DFT results

LaAs2 (space group P1) | r2SCAN+rVV10 | magnetization M 0.00 μB/atom
NaLi2In (space group Fm-3m) | a learned potential, quasi-harmonic to first order, on a structure that the potential relaxed and DFT didn't | MLIP-predicted CLTE at T = 300 K, averaged over the three axes 34.7 ×10⁻⁶ K⁻¹ | average Grüneisen parameter at 300 K from a machine-learning potential 1.41 | MLIP-predicted isochoric thermal pressure coefficient at 300 K 2.53 MPa/K | axial thermal expansivity along a at T = 300 K using a machine-learned force field 34.7 ×10⁻⁶ K⁻¹ | linear thermal expansion coefficient along the b axis at 300 K from a machine-learned potential 34.7 ×10⁻⁶ K⁻¹ | axial thermal expansivity (1/c)(dc/dT) at 300 K from an ML potential 34.7 ×10⁻⁶ K⁻¹
CuSi5P2 (space group P-4m2) | DFT-r2SCAN | volumetric mass density 2.92 g/cm³ | cohesive energy 4.33 eV per atom | N(E_F) 0.156 per eV per atom
Ni4BeB4 (space group C2/m) | DFT-r2SCAN | enthalpy of formation -0.22 eV per atom